Computed values

Compound	Space group	Case	Theory	Remark	Result
bare non-crystalline InGaZnO4	-	O atom (bonded to H and O, and to Zn of the surface; donating an H bond to O) of intact adsorbed H2O2, adsorbed at a surface density of 0.86 × 10¹⁴ per cm²	r2SCAN on r2SCAN+rVV10 geometries	one small patch, and a learned potential made the glass; at best metastable, as a reacted form is lower; less sure, as electrons probably drifted into a level that the hole pulls down	Bader charge of O with the core hole (hole charge included) -0.45 e; number of electrons gained by the adsorbate on core-hole formation from Bader analysis, which overestimates the charge transfer 0.30
low-cristobalite SiO2 (101) facet terminated by single silanols at 4.9/nm²	-	O atom (in C4H12NO3Si; bonded to C and O) of the adsorbed product of the step O-SiMe2(NMe2)* + O3 → O-SiMe2(NMeCH2-OOOH)* (earlier: SiMe2(NMe2)2 binds at O-H and loses NMe2 as HNMe2), adsorbed at a surface density of 0.61 × 10¹⁴ per cm²	r2SCAN on r2SCAN+rVV10 geometries	the product may have lower forms	ground-state Bader charge of O -0.59 e
monoclinic HfO2	P21/c	interstitial F, charge -1	r²SCAN	-	atoms-in-molecules (AIM) charge of one oxygen atom 4.2 Å from the defect's center -1.35 e; atoms-in-molecules (AIM) charge of one hafnium atom 4.4 Å from the defect's center 2.64 e; atoms-in-molecules (AIM) charge of one oxygen atom 4.6 Å from the defect's center -1.27 e
hydroxylated α-Al2O3(0001) termination with 15.3 μ-OH/nm²	-	surface O atom (bonded to H and 2 Al, and to Al of the adsorbate; level with the adsorbate-free surface's top heavy atom; one of 2 alike) beside the adsorbed product of the step O-H* + AlMe2Cl → O-AlMeCl* + CH4, adsorbed at a surface density of 0.73 × 10¹⁴ per cm²	r2SCAN on r2SCAN+rVV10 geometries	the product may have lower forms	ground-state Bader charge of O -1.49 e; Bader charge of O with the core hole (hole charge included) -0.98 e; initial-state ΔBE(O 1s) range across like atoms (max − min) 0.14 eV